Calculated properties

rev-vdW-DF2 with spin-orbit coupling run on parallel bilayer of GaSe-type AlS in AbbA BccB stacking, stacking sequence read from the bottom up, capital letters denote anions (remark: not checked against measurements) finished: mean electrostatic potential at the upper layer's atoms minus the lower's = 8.2 mV
rev-vdW-DF2 with spin-orbit coupling run on bilayer of GaSe-type GaInSe2 (Se-Ga-In-Se from the bottom) on GaSe-type GaInSe2 (Se-In-Ga-Se from the bottom) in AbbA BccB stacking, stacking sequence read from the bottom up, capital letters denote anions (remark: not checked against measurements) finished: mean electrostatic potential at the upper layer's atoms minus the lower's = -22.8 mV